Computed values

* Zn3Se2S [Pm]: DFT (PBEsol) electron band mass 0.12 m0
* Al4CN2Se [I-42m, no. 121]: DFT (PBEsol) (remark: without LO-TO splitting) highest Γ-point phonon frequency 801 cm^-1
* Cd2SrK2Te4 [C2/m, no. 12]: r2SCAN meta-GGA cell volume per atom 36.9 Å3/atom
* MnSn2Se3S3 [Cm, no. 8], +1% (001) biaxial strain: DFT-LDA highest spin moment of any atom 2.990 Bohr magnetons